DFT results

Calculations on the reaction SiBrN(CH3)2* → SiN(CH3)2* + Br* on Si-terminated tetragonal WSi2(112) with optB88-vdW//rev-vdW-DF2 (remark: the same calculation in rev-vdW-DF2 missed its lab check) yield an activation barrier from the adsorbed reactant of 0.28 eV.
With ωB97X-D3(BJ), we obtain for gaseous NH2Cl (name: chloroamine) a zero-point energy of 0.728 eV.
With ωB97M-V//ωB97X-D3(BJ), we obtain for the gas-phase dissociation HfCl3(OtBu)⁻ → HfCl3 + OtBu⁻ (remark: not checked against measurements) a dissociation energy at 0 K of 4.36 eV.
With ωB97M(2)//PBE0-D3(BJ), we obtain for gaseous ReF3 an energy of the quintet relative to the triplet of 25.1 kJ/mol and an energy of the broken-symmetry singlet relative to the triplet of 36.5 kJ/mol.
Calculations on H migration by the interstitial mechanism in W (space group Pm-3n) (no tunneling, under 1 bar of H2, as if the solution stayed dilute and no compound formed) with PBEsol + harmonic transition-state theory on rescaled r2SCAN geometries and vibrations (remark: the same calculation in r2SCAN missed its lab check on activation energies) yield a log10 of the permeability in atoms/(m s) (100 °C) of 9.6, a log10 of the permeability in atoms/(m s) (400 °C) of 13.8 and a log10 of the permeability in atoms/(m s) (800 °C) of 15.8.
Calculations on hydrogen interstitial (H_i) in low-density amorphous InGaZnO4, density 4.75 g/cc (168-atom sample no. 2) with HISS (remark: a learned potential made the glass; the activation energy is too high, to judge by measurements) yield a long-range migration barrier from the deepest site (charge +1) of 1.83 eV.
Calculations on the reaction SiH2Cl2(g) → SiH2Cl* + Cl* (dissociative adsorption) at the two atoms of one dimer (bare Si and bare Si) on otherwise Br-passivated Si(001)-2×1 surface (2.36 nm² cell) with RPBE//r2SCAN+rVV10 (remark: r2SCAN+rVV10 missed its lab check on barriers) yield an activation barrier (from the adsorbed state) of 0.18 eV, a transition-state energy (relative to the separated reactants) of 0.35 eV, a reverse barrier of 1.37 eV and an overall barrier (largest rise from any state to a later one) of 0.35 eV.
With PBEsol, we obtain for layered hexagonal (held flat) AlN with Zn on 8.33% of the cation sites and Si on 8.33% of the cation sites (clamped to the wurtzite phase's (0001) plane at +3% biaxial strain, one quasi-random Al40Zn4Si4N48 cell) (remark: not checked against measurements) an energy relative to the wurtzite film of 215.8 meV per formula unit.
Calculations on gaseous CHFCl (name: chlorofluoromethyl radical) with ωB97X-D3(BJ) yield a C-H distance of 1.085 Å, a C-F distance of 1.332 Å, a C-Cl distance of 1.701 Å, a Cl-C-F angle of 115 degrees, a Cl-C-H angle of 117 degrees and a F-C-H angle of 114 degrees.
With RPBE//rev-vdW-DF2, we obtain for the surface reaction AlF3_ads → AlF2_ads + F_ads on CoAl(110), Al/Co termination (remark: this method puts whole depositions too far uphill) a reaction energy (each species adsorbed separately) of 0.60 eV.
Calculations on the Σ29 (423)[11-2] symmetric tilt grain boundary in fluorite CoSi2 with RPBE (remark: not checked against measurements; may include another fault beside the boundary; a lower structure may exist) yield a work of separation of 2.19 J/m².
With r2SCAN-D4//ωB97X-D3(BJ) (ωB97X-V for some structures), we obtain for the gas-phase oxidative addition Ru(PhEt) + CH3OH → RuH(CH3O)(PhEt) (PhEt: ethylbenzene) (remark: the same calculation in ωB97M-V missed its lab check on transition metals' reaction enthalpies) a reaction enthalpy at 298 K of -194.3 kJ/mol.
Calculations on the gas-phase reaction BPh3 → BPh2 + Ph with a collision-limit estimate on r2SCAN-D4//PBE0-D3(BJ) (remark: not checked against measurements) yield a log10 of an upper bound on the high-pressure rate constant in s⁻¹ (200 °C) of -28.5, a log10 of an upper bound on the high-pressure rate constant in s⁻¹ (300 °C) of -19.8 and a log10 of an upper bound on the high-pressure rate constant in s⁻¹ (400 °C) of -13.7.
Calculations on HCOO on Mo(110) with 10.7 preadsorbed F atoms per nm² (1.12 nm² cell) with RPBE//rev-vdW-DF2 (remark: the same calculation in rev-vdW-DF2 missed its lab check on clean surfaces; the layer rearranges into a higher form than its reference, and a lower one may exist; the layer has a lower arrangement that the search missed) yield a formation energy (against H2O(g), CH4(g) and H2(g)) of 1.30 eV and a change in adsorption energy from the clean surface (positive if weaker) of 0.32 eV.
Calculations on the reaction O-H* + Hf(NMe2)4 → O-Hf(NMe2)3* + HNMe2 (Hf(NMe2)4 = tetrakis(dimethylamido)hafnium) at a full inhibitor layer of methanesulfonic acid (bound by MeSO3H + OH* → CH3SO3* + H2O; 3.4 per nm²) on amorphous SiO2 surface bearing 4.1 OH groups per nm² (1.45 nm² cell, gas at 10 Pa) with transition-state theory on r2SCAN+rVV10 (remark: not checked against measurements; from a constrained structure, not a true saddle; one patch of a glass that a learned potential made; the slab has a lower form; with estimated vibrations) yield a log10 of the prefactor of the reaction from the adsorbed state in s⁻¹ (250 °C) of 13.1 and a log10 of the rate constant of the reaction from the adsorbed state in s⁻¹ (250 °C) of -2.5.
With transition-state theory on ωB97M-V//r2SCAN+rVV10, we obtain for the reaction [C4H9S]* + HfCl4 → Cl* + [C4H9S]HfCl3 at a full inhibitor layer of butanethiol (bound by BuSH + OH* → C4H9S* + H2O; 3.3 per nm²) on amorphous HfO2 surface bearing 6.7 OH groups per nm² (1.19 nm² cell, gas at 10 Pa) (remark: not checked against measurements; from a constrained structure, not a true saddle; one patch of a glass that a learned potential made; the products lie above the transition state; with estimated vibrations) a log10 of the rate constant of the reaction from the adsorbed state in s⁻¹ (250 °C) of 1.7.
Calculations on polar orthorhombic (Pca21) HfO2 with Er on 6.25% of the cation sites and compensating vacancies on 1.56% of the O sites ((001) film at -2% biaxial strain, one quasi-random Hf30Er2O63 cell, single domain, axis 1 the long one and 3 along the polarization as counted from fluorite) with LDA (remark: not checked against measurements) yield a piezoelectric constant d33,f of a clamped film (along its normal) of -2.14 pm/V.
With HSE06, we obtain for a substitutional Zn impurity in cubic diamond (carbon) a highest stable charge of 1 e and a lowest stable charge of -2 e.
With DD-PBE0 on HSE06 geometries, we obtain for a C self-interstitial neighboring the F interstitial in 4H-carborundum (4H polytype, charge -2, spin 1/2, about Cs symmetry, nucleus: Si with 5 C at 1.86 to 1.95 Å, 1.87 Å from the atom with the most spin) (remark: the isotropic part lacks core polarization) an isotropic ²⁹Si hyperfine coupling a of 18.9 MHz and an axial ²⁹Si hyperfine coupling b (A∥ = a + 2b) of 0.15 MHz.
Calculations on the gas-phase dissociation N2H → N2 + H (parent molecule: diazenyl radical) with ωB97M-V//ωB97X-D3(BJ) (remark: not checked against measurements; the neutral has a lower form) yield a bond dissociation energy at 0 K of -0.29 eV.
With rev-vdW-DF2//r2SCAN+rVV10, we obtain for the reaction O-H* + MoO2Cl2 → O-MoOCl2(OH)* on hydroxylated (-111) surface of monoclinic ZrO2, with 4.5 bridging OH groups per nm² (1.33 nm² cell) (remark: not checked against measurements) a reaction energy (from the separated reactants to the adsorbed products) of -2.15 eV.
Calculations on S diffusing interstitially in RuSi (ruthenium monosilicide) (space group Pm-3m) (under 1 bar each of H2S and H2, as if the solution stayed dilute and no compound formed) with r2SCAN + harmonic transition-state theory (remark: not checked against measurements; the small cell strains the interstitial, raising its energy; the small cell strains the saddle, raising its energy) yield a log10 of the permeability in atoms/(m s) (100 °C) of -88.0, a log10 of the permeability in atoms/(m s) (400 °C) of -40.0 and a log10 of the permeability in atoms/(m s) (800 °C) of -17.6.
With B3LYP-D4/C-PCM with 12 explicit outer waters, we obtain for [Ti(C6H5O7)(OH)(H2O)2](aq) (octahedral, singlet, ligand bound by 1 alcohol O and 2 carboxyl O, protonated at carboxyl O; ligand, in any protonation state: citrate) a mean bond length from Ti to the ligand's alcohol O of 1.864 Å, a mean bond length from Ti to the ligand's carboxyl O of 2.048 Å, a mean bond length from Ti to hydroxide of 1.761 Å, a mean bond length from Ti to water of 2.074 Å, a number of hydrogen bonds donated to the outer waters of 5 and a number of hydrogen bonds accepted from the outer waters of 6.
With transition-state theory on optB88-vdW//r2SCAN+rVV10, we obtain for the reaction O-H* + HfCl4 → O-HfCl3* + HCl at a full inhibitor layer of acetic acid (bound by AcOH + OH* → C2H3O2* + H2O; 3.9 per nm²), less one molecule per cell, on amorphous Ta2O5 surface bearing 4.7 OH groups per nm² (1.27 nm² cell, gas at 10 Pa) (remark: not checked against measurements; one patch of a glass that a learned potential made; other bonds change too; the slab has a lower form; with estimated vibrations) a log10 of the net rate per site in s⁻¹, ignoring competing reactions (150 °C) of 4.2, a log10 of the net rate per site in s⁻¹, ignoring competing reactions (250 °C) of 4.1 and a log10 of the net rate per site in s⁻¹, ignoring competing reactions (350 °C) of 4.1.